2H-MoSe₂, point defect Bᵢ; HSE06; distance from the B atom to its nearest neighbour, Mo (charge +1) 1.98 Å; distance from the B atom to its nearest neighbour, Mo (charge -1) 2.12 Å